formula; symmetry; system; functional; 3rd-order/2nd-order force ratio in percent for thermal displacements with classical statistics; four-phonon share of heat-carrying phonon scattering in per cent; percent of lattice heat conduction due to interband phonon tunneling
Nd2SnS5; Pbam, #55; at 300 K; r²SCAN; 17; 6; 7